Calculated properties

We ran harmonic transition-state theory on rev-vdW-DF2 on the reaction Rh(EtCp)(chd)* → Rh(cyclo[CH2CHCHCHCHCH])(EtCp)* + H* on Rh(211) (chd: 1,3-cyclohexadiene) (remark: this method missed its lab check on barriers; further bonds break past the saddle) and found that its log10 of the forward rate constant in s⁻¹ at 200 °C is 8.8, its log10 of the forward rate constant in s⁻¹ at 300 °C is 9.6, its log10 of the forward rate constant in s⁻¹ at 400 °C is 10.2 and its log₁₀ of the surface reaction probability per collision from the gas phase at 300 °C is 0.0.

When the reaction Ru(CH2CHCCH2)* → Ru* + CH2CHCCH2* on Ru(10-15) is calculated with harmonic transition-state theory on r2SCAN+rVV10//rev-vdW-DF2 (remark: the same calculation in rev-vdW-DF2 missed its lab check on barriers), the log10 of the forward rate constant in s⁻¹ at 200 °C is 3.0, the log10 of the forward rate constant in s⁻¹ at 300 °C is 4.8, the log10 of the forward rate constant in s⁻¹ at 400 °C is 6.1 and the log10 kb (s⁻¹ per site, unit coverages) at 300 °C is 4.7.

When the reaction Mo(CH2CHCH2)Cp(CO)2* → Mo(CH2CHCH2)(CO)2* + (Cp)* on Mo(110) precovered with 4.6 NH per nm² (A = 1.75 nm²) is calculated with harmonic transition-state theory on optB88-vdW//rev-vdW-DF2 (remark: the same calculation in rev-vdW-DF2 missed its lab check on clean surfaces' barriers; a lower path may have been missed; only an estimate, as no saddle converged; may be too fast, as any rise to the separated fragments isn't counted; DFT didn't follow the whole path), the log10 of the forward rate constant in s⁻¹ at 200 °C is -8.9, the log10 of the forward rate constant in s⁻¹ at 300 °C is -5.1, the log10 of the forward rate constant in s⁻¹ at 400 °C is -2.4 and the base-10 logarithm of the reaction probability per incident gas molecule at 300 °C, if not blocked by the layer is 0.0.

When the surface reaction Al(C2H5)2* + CoCl2* ⟶ Al(C2H5)2Cl* + CoCl* on the Al/Co-terminated CoAl(110) slab is calculated with harmonic transition-state theory on RPBE//rev-vdW-DF2 (remark: the saddle has no imaginary mode on a rigid slab; close to its periodic image, so may depend on the cell's size; the saddle is only one stage's, and another may be higher; the barrier may be too low, as DFT didn't follow the whole path; DFT didn't follow the whole path), the log10 of the forward rate constant in s⁻¹ at 200 °C, per site at unit coverages is 8.8, the log10 of the forward rate constant in s⁻¹ at 300 °C, per site at unit coverages is 9.6 and the log10 of the forward rate constant in s⁻¹ at 400 °C, per site at unit coverages is 10.1.

When the reaction C2* → 2 C* on Si-terminated C49-TiSi2(021) (axes a < c < b) is calculated with harmonic transition-state theory on rev-vdW-DF2 (remark: this method missed its lab check on barriers), the log10 of the forward rate constant in s⁻¹ at 200 °C is 4.4, the log10 of the forward rate constant in s⁻¹ at 300 °C is 6.0, the log10 of the forward rate constant in s⁻¹ at 400 °C is 7.1 and the log10 kb (s⁻¹ per site, unit coverages) at 300 °C is -1.9.

When dissociation of adsorbed SiH3F into adsorbed SiH2F and an adsorbed H atom on Si-terminated IrSi(011) (axes b < a < c) is calculated with harmonic transition-state theory on r2SCAN+rVV10//rev-vdW-DF2 (remark: the same calculation in rev-vdW-DF2 missed its lab check on barriers; it probably has a faster way to split; DFT didn't follow the whole path; the saddle is mainly another motion than the bond's breaking), the log10 of the forward rate constant in s⁻¹ at 200 °C is 11.9, the log10 of the forward rate constant in s⁻¹ at 300 °C is 12.0, the log10 of the forward rate constant in s⁻¹ at 400 °C is 12.0, the log10 kb (s⁻¹ per site, unit coverages) at 300 °C is -4.2 and the log₁₀ of the surface reaction probability per collision from the gas phase at 300 °C is -0.3.

We ran harmonic transition-state theory on RPBE//rev-vdW-DF2 on the dissociation of Rh(CH3C(CH2)CH3)Cl2* into RhCl2* and CH3C(CH2)CH3* on Al/Rh-terminated RhAl(110) (remark: no saddle, as the path falls straight to the products) and found that its log10 of the forward rate constant in s⁻¹ at 200 °C is 11.2, its log10 of the forward rate constant in s⁻¹ at 300 °C is 11.5, its log10 of the forward rate constant in s⁻¹ at 400 °C is 11.8 and its log10 kb (s⁻¹ per site, unit coverages) at 300 °C is 10.4.

When the reaction Ni(CH2CHCH2)(Cp)* → Ni(CH2CHCH)(Cp)* + H* on Ni-terminated δ-Ni2Si(100) (axes b < a < c) is calculated with harmonic transition-state theory on rev-vdW-DF2 (remark: this method missed its lab check on barriers), the log10 of the forward rate constant in s⁻¹ at 200 °C is 9.5, the log10 of the forward rate constant in s⁻¹ at 300 °C is 10.0, the log10 of the forward rate constant in s⁻¹ at 400 °C is 10.4, the log10 kb (s⁻¹ per site, unit coverages) at 300 °C is 10.5 and the log₁₀ of the surface reaction probability per collision from the gas phase at 300 °C is 0.0.

We ran harmonic transition-state theory on r2SCAN+rVV10//rev-vdW-DF2 on the loss of one H atom from adsorbed CH3N(CH2)CH2CN(CH3)CH3 to the Ni(111) surface, leaving CH3N(CH)CH2CN(CH3)CH3* and H* (remark: the same calculation in rev-vdW-DF2 missed its lab check on barriers) and found that its log10 of the forward rate constant in s⁻¹ at 200 °C is 8.8, its log10 of the forward rate constant in s⁻¹ at 300 °C is 9.5, its log10 of the forward rate constant in s⁻¹ at 400 °C is 10.1 and its log10 kb (s⁻¹ per site, unit coverages) at 300 °C is 8.9.

We ran harmonic transition-state theory on rev-vdW-DF2 on the reaction CH3NCN* → CH3N* + CN* on Si-terminated CoSi2(111) (remark: this method missed its lab check on barriers) and found that its log10 of the forward rate constant in s⁻¹ at 200 °C is 3.6, its log10 of the forward rate constant in s⁻¹ at 300 °C is 5.1, its log10 of the forward rate constant in s⁻¹ at 400 °C is 6.2 and its log10 kb (s⁻¹ per site, unit coverages) at 300 °C is 8.3.

We ran harmonic transition-state theory on optB88-vdW//rev-vdW-DF2 on the dissociation of adsorbed SiHI3 into adsorbed SiI3 and H on the Ni/Si-terminated NiSi(111) surface (remark: the same calculation in rev-vdW-DF2 missed its lab check on barriers; further bonds break past the saddle) and found that its log10 of the forward rate constant in s⁻¹ at 200 °C is 11.3, its log10 of the forward rate constant in s⁻¹ at 300 °C is 11.5, its log10 of the forward rate constant in s⁻¹ at 400 °C is 11.7, its log10 kb (s⁻¹ per site, unit coverages) at 300 °C is -1.3 and its log₁₀ of the surface reaction probability per collision from the gas phase at 300 °C is 0.0.

We ran harmonic transition-state theory on rev-vdW-DF2 on the reaction AlH3(N(CH3)3)* → AlH3* + N(CH3)3* on Ir(111) precovered with 11.6 F per nm² (1.03 nm² cell) (remark: this method missed its lab check on clean surfaces' barriers; it may split as it lands; only an estimate, as no saddle converged; may be too fast, as any rise to the separated fragments isn't counted) and found that its log10 of the forward rate constant in s⁻¹ at 200 °C is -15.5, its log10 of the forward rate constant in s⁻¹ at 300 °C is -10.3 and its log10 of the forward rate constant in s⁻¹ at 400 °C is -6.7.

We ran harmonic transition-state theory on RPBE//rev-vdW-DF2 on decomposition of surface-bound BBB to B2* and B* on Ru/Si-terminated CsCl-type RuSi (110) (remark: the surface itself rearranges; the saddle has no imaginary mode on a rigid slab) and found that its log10 of the forward rate constant in s⁻¹ at 200 °C is 0.4, its log10 of the forward rate constant in s⁻¹ at 300 °C is 2.7 and its log10 of the forward rate constant in s⁻¹ at 400 °C is 4.3.

When the reaction Al(C2H5)3Br* + TaBr4* → Al(C2H5)2Br* + Ta(C2H5)Br4* on the Al-terminated Al3Ta(110) surface is calculated with harmonic transition-state theory on optB88-vdW//rev-vdW-DF2 (remark: the same calculation in rev-vdW-DF2 missed its lab check on barriers; the barrier may be too low, as DFT didn't follow the whole path), the log10 of the forward rate constant in s⁻¹ at 200 °C, per site at unit coverages is -7.6, the log10 of the forward rate constant in s⁻¹ at 300 °C, per site at unit coverages is -4.1, the log10 of the forward rate constant in s⁻¹ at 400 °C, per site at unit coverages is -1.7 and the log10 kb (s⁻¹ per site, unit coverages) at 300 °C is 1.9.

We ran harmonic transition-state theory on rev-vdW-DF2 on the surface reaction Si3H8* + Cl* → SiH3SiH2SiH2* + HCl* on the Si-terminated NiSi2(111) surface (remark: this method missed its lab check on barriers) and found that its log10 of the forward rate constant in s⁻¹ at 200 °C, per site at unit coverages is -2.0, its log10 of the forward rate constant in s⁻¹ at 300 °C, per site at unit coverages is 0.5, its log10 of the forward rate constant in s⁻¹ at 400 °C, per site at unit coverages is 2.3 and its log10 kb (s⁻¹ per site, unit coverages) at 300 °C is 5.5.

When Ta(NH2)Br2* → Ta(NH2)Br* + Br* on the N-terminated ε-TaN(10-11) surface is calculated with harmonic transition-state theory on optB88-vdW//rev-vdW-DF2 (remark: the same calculation in rev-vdW-DF2 missed its lab check on barriers), the log10 of the forward rate constant in s⁻¹ at 200 °C is 11.0, the log10 of the forward rate constant in s⁻¹ at 300 °C is 11.2, the log10 of the forward rate constant in s⁻¹ at 400 °C is 11.3 and the log10 kb (s⁻¹ per site, unit coverages) at 300 °C is 6.2.

When the reaction Al(N(CH3)2)I2* → AlI2* + N(CH3)2* on Al-terminated θ-CuAl2(001) is calculated with harmonic transition-state theory on RPBE//rev-vdW-DF2, the log10 of the forward rate constant in s⁻¹ at 200 °C is 5.6, the log10 of the forward rate constant in s⁻¹ at 300 °C is 7.0, the log10 of the forward rate constant in s⁻¹ at 400 °C is 7.9, the log10 kb (s⁻¹ per site, unit coverages) at 300 °C is 7.6 and the log₁₀ of the surface reaction probability per collision from the gas phase at 300 °C is -2.3.

When the reaction Mo(NH3)(CO)* → Mo(CO)* + NH3* on Mo/N-terminated β-Mo2N(001) is calculated with harmonic transition-state theory on r2SCAN+rVV10//rev-vdW-DF2 (remark: the same calculation in rev-vdW-DF2 missed its lab check on barriers), the log10 of the forward rate constant in s⁻¹ at 200 °C is 0.9, the log10 of the forward rate constant in s⁻¹ at 300 °C is 3.0 and the log10 of the forward rate constant in s⁻¹ at 400 °C is 4.5.

When the reaction CH3NHCH2* → CH3NHCH* + H* on Si-terminated MnP-type RhSi(011) (axes b < a < c) is calculated with harmonic transition-state theory on optB88-vdW//rev-vdW-DF2 (remark: the same calculation in rev-vdW-DF2 missed its lab check on barriers), the log10 of the forward rate constant in s⁻¹ at 200 °C is 7.2, the log10 of the forward rate constant in s⁻¹ at 300 °C is 8.4, the log10 of the forward rate constant in s⁻¹ at 400 °C is 9.3 and the log10 kb (s⁻¹ per site, unit coverages) at 300 °C is 9.1.

We ran harmonic transition-state theory on r2SCAN+rVV10//rev-vdW-DF2 on the adsorbed-state conversion of Hf(NH)Cl into Hf(HCl)N on (100)-oriented HfN with hafnium/nitrogen surface termination (remark: the same calculation in rev-vdW-DF2 missed its lab check on barriers; the program warned about an electronic state; probably too high; no saddle, and the path may rise further; a reactant or product has no intact minimum) and found that its log10 of the forward rate constant in s⁻¹ at 200 °C is -21.9, its log10 of the forward rate constant in s⁻¹ at 300 °C is -15.6 and its log10 of the forward rate constant in s⁻¹ at 400 °C is -11.1.

We ran harmonic transition-state theory on rev-vdW-DF2 on the reaction SiF3I* → SiF3* + I* on Si-terminated PtSi(011) (axes b < a < c) (remark: this method missed its lab check on barriers) and found that its log10 of the forward rate constant in s⁻¹ at 200 °C is 9.0, its log10 of the forward rate constant in s⁻¹ at 300 °C is 9.6, its log10 of the forward rate constant in s⁻¹ at 400 °C is 10.0, its log10 kb (s⁻¹ per site, unit coverages) at 300 °C is -3.5 and its log₁₀ of the surface reaction probability per collision from the gas phase at 300 °C is -4.0.

We ran harmonic transition-state theory on optB88-vdW//rev-vdW-DF2 on the conversion of Ru(CH3CH(CH2)CH3)Cl(CO)3* to RuCl(CO)3* plus CH3CH(CH2)CH3* on the RuAl(100) slab terminated by aluminum (remark: the same calculation in rev-vdW-DF2 missed its lab check on barriers) and found that its log10 of the forward rate constant in s⁻¹ at 200 °C is 8.3, its log10 of the forward rate constant in s⁻¹ at 300 °C is 9.2, its log10 of the forward rate constant in s⁻¹ at 400 °C is 9.9 and its log10 kb (s⁻¹ per site, unit coverages) at 300 °C is 2.4.

We ran harmonic transition-state theory on r2SCAN+rVV10//rev-vdW-DF2 on the surface reaction MoOCl2_ads → MoCl2_ads + O_ads on tetragonal MoSi2(110) terminated by both Mo and Si atoms (remark: the same calculation in rev-vdW-DF2 missed its lab check on barriers) and found that its log10 of the forward rate constant in s⁻¹ at 200 °C is 5.5, its log10 of the forward rate constant in s⁻¹ at 300 °C is 6.9, its log10 of the forward rate constant in s⁻¹ at 400 °C is 7.8 and its log10 kb (s⁻¹ per site, unit coverages) at 300 °C is 5.6.

We ran harmonic transition-state theory on r2SCAN+rVV10//rev-vdW-DF2 on the reaction TiBr4* + AlH2* → AlH2Br* + TiBr3* on the Al-terminated Al3Ti(110) surface (remark: the same calculation in rev-vdW-DF2 missed its lab check on barriers; may include the slab's own magnetism; the program warned about an electronic state) and found that its log10 of the forward rate constant in s⁻¹ at 200 °C, per site at unit coverages is 10.8, its log10 of the forward rate constant in s⁻¹ at 300 °C, per site at unit coverages is 11.2, its log10 of the forward rate constant in s⁻¹ at 400 °C, per site at unit coverages is 11.4 and its log10 kb (s⁻¹ per site, unit coverages) at 300 °C is 9.5.